Calculated properties

hexafluoroacetylacetone (enol) adsorbed on hydroxylated monoclinic ZrO2(-111), with 4.5 bridging OH per nm², coverage 0.75 × 10¹⁴ cm⁻², molecular state / r2SCAN+rVV10 (remark: at best metastable, as a reacted form is lower in r2SCAN+rVV10; a bond of the surface opens) / shortest bond from adsorbate O to surface Zr 2.15 Å / shortest bond from adsorbate C to surface O 1.47 Å